compound & system & functional & remark & work of separation on the CoAl side of the interface, with the CoAl interfacial layer left behind [J/m2] \\
\hline
the coincidence interface of CoAl(110) with Si-terminated 3C-SiC(111) & matched at 8:11 surface cells, rotated by 12.4°, SiC strained by 3.1% and -3.3% & RPBE & not checked against measurements; an idealized interface; the interface was relaxed in a higher electronic state; its electronic or magnetic state is unsure & 3.45 \\